| Compound | Symmetry | Case | Functional | Remark | Result |
|---|---|---|---|---|---|
| RuB2-type osmium diboride | - | neutral boron vacancy (VB), 24-site supercell, μ_B at the B-rich limit | WC | doubtful: it includes the strain energy of another functional's geometry | formation energy 1.1 eV |
| tetragonal GaAs (gallium arsenide) | I-4m2, #119 | -2% biaxial strain in the (001) plane | PBE | - | lattice constant a 3.997 Å; lattice constant c 5.868 Å |